Calculated properties

Q: What does LAK on r2SCAN geometries give for an In atom (neighbours O at 2.17, 2.17, 2.21, 2.21, 2.32 and 2.33 Å; H at 2.30 Å; nearest metal Zn at 3.21 Å; 2.3 Å from the defect) at interstitial H (charge 0; as H on metal; nearest metals Zn at 1.7 Å, In at 2.3 Å, Zn at 2.4 Å, Zn at 2.6 Å and In at 3.2 Å) in amorphous In-Zn-O with In:Zn = 2:1 (remark: a learned potential made the glass; the structure isn't a minimum in HSE06; this form is never the stable one in HSE06)?
A: The spin-up minus spin-down s-electron count in the atomic PAW sphere is -0.004 electrons, the l = 1 projected spin population in the atom's PAW augmentation sphere is -0.002 electrons and the d-orbital spin population in the atom's PAW sphere is 0.004 electrons.

Q: What does transition-state theory on HSE06-D3(BJ)//r2SCAN+rVV10 give for HfCl4 adsorbed on a full inhibitor layer of bis(dimethylamino)dimethylsilane (bound by SiMe2(NMe2)2 + H* → SiC4H12N* + C2H7N; 2.1 per nm²), less one molecule per cell, on amorphous SiO2 with 4.1 OH per nm² (1.45 nm² cell) (remark: not checked against measurements; one patch of a glass that a learned potential made; the reference layer relaxed to a lower form; the slab has a lower form; with estimated vibrations)?
A: The kB T² d ln k_des/dT for molecular desorption at 250 °C is 1.20 eV, the log10 of the rate constant for non-dissociative desorption in s⁻¹ at 150 °C is 3.6, the log10 of the rate constant for non-dissociative desorption in s⁻¹ at 250 °C is 6.4 and the log10 of the rate constant for non-dissociative desorption in s⁻¹ at 350 °C is 8.2.

Task: estimate the r2SCAN+rVV10 result for an MFM capacitor at V = 0 (film: Pca21 Hf0.5Zr0.5O2 (001), both electrodes: Mo (110)) (8 cation planes thick, ordered alloy, bcc Mo strained to fit the film, abrupt single-domain model, polarization counted from cubic fluorite, with 1 O added for each outermost cation at its top interface, polarized toward the top interface, planes counted from the interface that the polarization points away from) (remark: not checked against measurements).
Answer: layer-resolved out-of-plane cation–anion polar shift (cation layer 8) 0.27 angstrom

Q: What does a collision-limit estimate on r2SCAN-D4//PBE0-D3(BJ) give for the gas-phase reaction SiH3F → SiH3 + F (remark: not checked against measurements)?
A: The upper limit of log10 k∞ (k∞ in s⁻¹) at 200 °C is -49.8, the upper limit of log10 k∞ (k∞ in s⁻¹) at 300 °C is -38.1 and the upper limit of log10 k∞ (k∞ in s⁻¹) at 400 °C is -29.9.